Calculated properties

crystal	symmetry	theory	density of states within about 0.2 eV of the Fermi level [states/eV per atom]
intermetallic Nb₆FeAl₂	#189	DFT-LDA	0.735